Compound  System  Method  Remark  Fermi level, counted upwards from the conduction band minimum, at which the ion takes two electrons and parts into a neutral O vacancy and a distant ion (charge +1) [eV]
F on O's site in amorphous Ga-Zn oxide (Ga:Zn = 2:1)  mean over 6 sites with 3 Ga around the replaced O  DFT-HSE06  a learned potential made the glass; not checked against measurements  0.15
F on O's site in amorphous In-Zn oxide (In:Zn = 1:3)  at an O site originally bonded to Zn at 1.95 Å, Zn at 2.00 Å, Zn at 2.03 Å, In at 2.05 Å  DFT-HSE06  a learned potential made the glass; not checked against measurements; one site in one model; includes a lasting rearrangement of the glass  0.58